First-principles data

| formula | symmetry | system | observed | functional | result |
|---|---|---|---|---|---|
| CrOsO4 | Pnc2, orthorhombic | - | - | r2SCAN+U | maximal altermagnetic spin-splitting energy 0.33 eV; avg. altermagnetic splitting ΔE_avg 0.040 eV; energy of the lowest non-altermagnetic order relative to the lowest altermagnetic order 15.8 meV per magnetic atom |
| MgGeO2(OH)2 | P2_1/c, monoclinic | - | - | r²SCAN | calculated smallest direct gap 4.05 eV |
| Nb4O5 | Cmmm, orthorhombic | - | - | GGA-PBE | ΔHf -2.18 eV/atom |
| ZrNi2Al3 | P6/mmm, hexagonal | - | - | GGA-PBE | ΔHf -0.59 eV/atom |
| CsTi2Po2O | P4/mmm, tetragonal | - | - | r²SCAN | ΔHf -1.49 eV/atom |
| NiMn2Se3 | P63/mcm | - | - | HSE | calculated smallest direct gap 1.73 eV |
| VIr3 | I4/mmm, tetragonal | - | - | GGA-PBE | bulk modulus 319 GPa |
| As2S3 | Cc, monoclinic | - | As2S3 (monoclinic, P21/c): density = 3.46 g/cm³ (298 K) | vdW-DF-cx | mass per unit volume 3.62 g cm⁻³ |
| Li2MnSnSe4 | Pmn2_1, orthorhombic | - | - | r2SCAN+rVV10 | V/N 25.1 Å3/atom |
| KAgPdF6 | I-4, tetragonal | - | - | r2SCAN+rVV10 | magnetization M 0.00 μB/atom |
| Hf3Ni2 | P4/mbm, tetragonal | - | - | r²SCAN | magnetization M 0.00 μB/atom |
| ZrZn2 | P6/mmm, hexagonal | - | ZrZn2 (cubic Laves C15, Fd-3m): saturation moment per atom = 0.0567 μB (extrapolated to zero temperature and zero field) | GGA-PBE | magnetization M 0.00 μB/atom |
| NiCoO4 | P2/m, monoclinic | - | - | r2SCAN+U | calculated smallest direct gap 1.69 eV |
| La6Mn4P4O7 | Cm, monoclinic | - | - | r²SCAN | largest local moment 3.71 Bohr magnetons; saturation magnetization 0.00 T; energy gain of the FM state over the most stable alternative spin configuration -522 meV per magnetic atom |
| pseudobrookite Ga2TiO5 | - | - | - | r²SCAN | V/N 11.1 Å3/atom |
| In2CrS4 | I4_1/amd, tetragonal | double counting: following, kelvin: 600 | - | PBEsol+DMFT at 600 K, paramagnetic | band gap of the paramagnetic state from DMFT 0.0 eV; largest long-lived local moment along one axis in paramagnetic DMFT 3.9 Bohr magnetons; maximum root-mean-square z component of the instantaneous local moment in DMFT 4.02 Bohr magnetons |
| Sr2YBiO6 | Fm-3m, cubic | - | - | GGA-PBE | magnetization M 0.00 μB/atom |
| SrRu2O6 | R32, rhombohedral | - | - | r²SCAN | magnetization M 0.00 μB/atom |
| Y4RhCd | F-43m, cubic | - | - | r²SCAN | V/N 26.4 Å3/atom |
| Mg3Au | P6_3cm, hexagonal | - | - | r²SCAN | mass per unit volume 5.64 g cm⁻³; formation energy with respect to competing phases -37 meV per atom; cohesive energy Ec 2.57 eV/atom; DOS at the Fermi level 0.28 per eV per atom |
| La3CeO4Cl4 | P4mm, tetragonal | - | - | r2SCAN+D3 | mass per unit volume 5.49 g cm⁻³; formation energy with respect to competing phases -4 meV per atom |
| HfBeBi | R-3m, rhombohedral | - | - | r²SCAN | V/N 21.6 Å3/atom |
| CaCdSb2 | Pnma, orthorhombic | - | - | r2SCAN+rVV10 | mass per unit volume 6.04 g cm⁻³; formation energy with respect to competing phases 19 meV per atom; cohesive energy Ec 2.91 eV/atom; DOS at the Fermi level 0.04 per eV per atom |
| SrMgMnN2 | P-3m1 | - | - | HSE | calculated smallest direct gap 1.34 eV |